Computed values

When a metal-ferroelectric-metal stack of (111)-oriented Pca2_1 Hf0.5Zr0.5O2 and Rh(111) electrodes at zero bias (6 cation planes thick, ordered alloy, fcc Rh strained to fit the film, abrupt single-domain model, polarization counted from cubic fluorite, with 1/2 H added for each outermost cation at its top interface, polarized away from the top interface) is calculated with LDA on r²SCAN+rVV10 geometries (remark: not checked against measurements; includes any change in the interface's reconstruction), the interface hydrogenation energy with respect to the stoichiometric interface and H2 at 0 K, with no corrections applied is -0.45 eV per H added. When a shorted capacitor of wurtzite AlN (0001) between Pt(111) electrodes (8 cation planes thick, fcc Pt strained to fit the film, abrupt single-domain model, with 1/3 H added for each outermost cation at its top interface, polarized toward the top interface) is calculated with PBEsol with a finer k-mesh on r²SCAN+rVV10 geometries (remark: not checked against measurements; an electrode reconstructed; an electrode reconstructed in the reference capacitor; includes any change in the interface's reconstruction), the interface hydrogenation energy with respect to the stoichiometric interface and H2 at 0 K, with no corrections applied is 0.06 eV per H added.